r²SCAN+rVV10 gives orthorhombic Sc₂YS₄ in #63 a computed band gap Eg of 0.0 eV.
r2SCAN gives TaTc4P2 in P42/mnm a ρ_calc of 10.49 g cm⁻³, a formation energy with respect to competing phases of 177 meV/atom, a cohesive energy (E_coh) of 6.07 eV atom⁻¹ and a N(EF) of 0.60 per eV per atom.